Compound, Symmetry, Case, Method, Remark, Result
amorphous 10:1:1 indium-gallium-zinc oxide, -, "O atom (neighbours Ga at 1.86 Å (which has 4 O), In at 2.06 Å (5 O), In at 2.17 Å (3 O); 3.22 Å from the defect) at an O vacancy (charge 0; the missing O was bonded to 3 In; nearest metals In at 1.4 Å, In at 2.1 Å, In at 2.2 Å, In at 3.2 Å and In at 3.6 Å), 1 eV broadening, energies calibrated against the measured ZnO peak", r2SCAN with half a core hole, not checked against measurements; a learned potential made the glass, O K-edge absorption cross section at the 1st of 4 peaks 1.08 Mb; cross section at the 2nd of 4 maxima in the O K-edge NEXAFS 0.83 Mb; σ_abs at the 3rd of 4 O K-edge peaks 0.79 Mb; oxygen K-edge X-ray absorption cross section at peak 4 of 4 0.77 Mb
a-TiO2 slab with 4.1 surface OH per nm², -, "reaction TiCl4 → TiCl3* + Cl*, 1.46 nm² supercell", r2SCAN+rVV10, not checked against measurements; one patch of a glass that a learned potential made, "reaction energy to the adsorbed products, relative to the separated reactants -1.22 eV"
Si3N4, No. 176, "β-Si3N4 structure, equibiaxial tensile strain in the (0001) plane, out-of-plane lattice relaxed", r2SCAN, -, "bond distance r_Si–N (bond with the largest elongation, ε_biaxial = 10%) 1.910 angstrom; bond distance r_Si–N (bond with the largest elongation, ε_biaxial = 12%) 1.972 angstrom; bond distance r_Si–N (bond with the largest elongation, ε_biaxial = 12.8%) 2.015 angstrom; bond distance r_Si–N (bond with the largest elongation, ε_biaxial = 14%) 2.079 angstrom; bond distance r_Si–N (bond with the largest elongation, ε_biaxial = 16%) 2.333 angstrom"
tetragonal (P42/nmc) ZrO2 with Sb on 6.25% of the cation sites and compensating vacancies on 1.56% of the O sites, -, "stress-free, one quasi-random Zr30Sb2O63 cell", PBEsol, not checked against measurements, calculated band gap (counting any defect levels) 2.88 eV
loss of one H from AlH3(N(CH3)3)* to form AlH2(N(CH3)3)* and H* on molybdenum (110), -, -, harmonic transition-state theory on RPBE//rev-vdW-DF2, it probably has a faster way to split, "log10(kf/s⁻¹) at 200 °C 12.4; log10(kf/s⁻¹) at 300 °C 12.6; log10(kf/s⁻¹) at 400 °C 12.6; base-10 logarithm of the per-site reverse rate constant in s⁻¹ at 300 °C and unit coverages 10.5; log10 γ at 300 °C, γ = reaction probability per gas-surface collision 0.0"
bare Ru(0001) versus amorphous SiO2 with 4.1 OH per nm², -, "initial uptake of RuO4 after the inhibitor 1,3-dimethylimidazol-2-ylidene (100 Pa; a layer with a one-molecule gap in each cell wherever it stays, which leaves SiO2 with none), precursor at 10 Pa", transition-state theory on r2SCAN+rVV10 (no better than guessing on published processes), "this method missed its lab check on sticking probabilities; first steps on ideal surfaces, not a film's selectivity; one patch of a glass that a learned potential made; the limits are for a further step that takes 1 s or no time; the slab has a lower form; this approach missed its lab check on selectivity; uptake on Ru(0001) may be too high; uptake on SiO2 may be too high", "minimum log10 ratio of the uptake rate on Ru(0001) to that on SiO2 at 150 °C 11.3; minimum log10 ratio of the uptake rate on Ru(0001) to that on SiO2 at 250 °C 10.0; minimum log10 ratio of the uptake rate on Ru(0001) to that on SiO2 at 350 °C 9.1; orders of magnitude by which uptake on Ru(0001) is faster than on SiO2 at 150 °C, upper limit 23.4; orders of magnitude by which uptake on Ru(0001) is faster than on SiO2 at 250 °C, upper limit 22.0; orders of magnitude by which uptake on Ru(0001) is faster than on SiO2 at 350 °C, upper limit 21.1"
AlN(10-10) with every surface Al capped by one NH2 and every surface N by one H, -, "reaction N-AlEt2* + H → N-AlEt(CH2CH2)* + H2 (hydrogen abstraction by a radical; following N-H* + AlEt3 → N-AlEt2* + C2H6; the grafted Al is bonded to one N and one NH2 of the surface), 0.93 nm² supercell", r2SCAN+rVV10, charges from the smooth valence density, q_Bader(reacting C) at the TS -0.06 e
free-standing wurtzite (P6_3mc) ZnO(11-20) slab with 10 cation layers, -, with 2 adsorbed H2O per face in a 29 Å² surface unit cell, r2SCAN+rVV10, this method missed its lab check, "surface formation energy (mean of both faces, relative to the crystal and free H2O at 0 K) -0.19 J m⁻²; energy of adsorption on the initially bare film, per H2O (negative when energetically favoured) -1.397 eV"
"tetragonal (P42/nmc) ZrO2 with La on 6.25% of the cation sites, Al on 6.25% of the cation sites and compensating vacancies on 3.12% of the O sites", -, "stress-free, one quasi-random Zr28La2Al2O62 cell", HSE06, "not checked against measurements; the tetragonal cell is distorted, and is tetragonal only on average", calculated band gap (counting any defect levels) 5.42 eV
amorphous HfSiO4, -, "reaction Hf-O + H2O → Hf-OH + H-O of one molecule with one Hf-O bond, at one 2.1 Å bond picked for a low transition state, with the attacked Hf bonded to 5 O, and the leaving O to 3 Hf at angles of 97° and 108° to the bond", r2SCAN on r2SCAN+rVV10 geometries, the same calculation in r2SCAN+rVV10 missed its lab check on reaction energies; a learned potential made the glass; the search is unsure in glasses with a metal; the attacked bond doesn't fully break, "ΔE_rxn (vs. free molecule + empty glass, negative = favourable) -0.65 eV"
gas-phase reaction GaCpMe2 → GaMe2 + Cp, -, -, ωB97M(2)//PBE0-D3(BJ), not checked against measurements, bond strength as the dissociation enthalpy at T = 298 K 299.0 kJ mol⁻¹
the reaction Ru(tmm)* → Ru* + tmm* on Al-terminated RuAl(100), -, tmm: trimethylenemethane, harmonic transition-state theory on rev-vdW-DF2, this method missed its lab check on barriers, log10(kf/s⁻¹) at 200 °C -5.1; log10(kf/s⁻¹) at 300 °C -2.2; log10(kf/s⁻¹) at 400 °C -0.1; base-10 logarithm of the per-site reverse rate constant in s⁻¹ at 300 °C and unit coverages -0.7